- Na6AsPO8 (P23): DFT (r2SCAN) electron band mass 0.48 m0
- Pt3SSe5 (P3m1): HSEsol calculated energy band gap 0.00 eV
- YSc2In2N5 (R-3m): MACE-MPA-0+D3(BJ) (machine-learned potential) volume per atom 12.4 A^3/atom
- Ga2AlAs2Sb (I-4m2), +0.5% biaxial strain in the (001) plane: DFT (PBE) unit cell dimension a 4.206 Å, cell parameter along the c axis 17.54 Å, calculated density 4.687 g/cm³, average nearest-neighbor distance 2.541 Å, shortest center-to-vertex distance in the Al coordination polyhedron 2.511 Å, largest Al–ligand distance in the first coordination shell 2.511 Å
- Ti2Pt2SiGe (P-4m2), -3.6% strain along [100], no Poisson relaxation: DFT (PBEsol) average nearest-neighbor distance 2.494 Å, shortest center-to-vertex distance in the Pt coordination polyhedron 2.477 Å, largest Pt–ligand distance in the first coordination shell 2.553 Å
- WAs (P6_3mc): DFT (PBEsol) volume per atom 16.9 A^3/atom
- grattarolaite (Fe3PO7): DFT (PBE) (remark: not the ground state; doubtful) electron band mass 2.66 m0
- GeMo2SnTe6 (R3), -1% biaxial strain in the (0001) plane: rev-vdW-DF2 lattice strain Δd/d0 of the (0001) planes 1.537 %